When C on O's site next to interstitial H in alpha-quartz SiO2 (P3221) (charge 0, C1 symmetry) is calculated with PBEsol at r2SCAN's lattice, the C-H bond distance at the defect site is 1.099 Å.